DFT results

With HSE06 hybrid DFT, we obtain for O vacancy decorated with 2 F atoms near the amorphous Al<sub>2</sub>O<sub>3</sub>/amorphous InGaZnO<sub>4</sub> interface (6.6 Å from interface 2 on the amorphous InGaZnO<sub>4</sub> side) (remark: one site in one model; a lower structure may be missing; not checked against measurements) a binding energy (positive if bound) relative to 2 free F atoms (Fermi level at the VBM of amorphous InGaZnO4) of 3.84 eV and a binding energy (positive if bound) relative to 2 free F atoms (Fermi level at mid-gap of amorphous InGaZnO4) of 6.46 eV.